Computed values

rutile SnO2 (P42/mnm), Ga on Sn's site next to Ta on Sn's site, charge +1, spin 1/2, about Cs symmetry by r²SCAN on HSE06 geometries -> net spin on all the Ga atoms -0.01 electrons, net spin on all the O atoms 1.03 electrons, net spin on all the Sn atoms -0.02 electrons, net spin on all the Ta atoms 0.00 electrons
monoclinic InGaZnO₄ (P2/m, #10), hafnium-for-indium substitution adjacent to a lithium-for-zinc substitution, Ga and Zn arranged in rows, spin-1/2 defect of charge +1, on the In site surrounded by 6 O at 2.19 Å on average, symmetry close to C1 by DD-PBE0 on HSE06 geometries -> net spin on all the Ga atoms -0.02 electrons, net spin on all the Hf atoms 0.00 electrons, net spin on all the In atoms 0.00 electrons, net spin on all the Li atoms 0.00 electrons, net spin on all the O atoms 1.02 electrons, net spin on all the Zn atoms 0.01 electrons
α-quartz SiO₂, gallium-for-silicon substitution adjacent to lithium at an interstitial site, q = -1, S = 1/2, approximately C1 symmetry by HSE06 (remark: this charge is never the stable one) -> net spin on all the Ga atoms 0.48 electrons, net spin on all the Li atoms 0.00 electrons, net spin on all the O atoms 0.49 electrons, net spin on all the Si atoms 0.03 electrons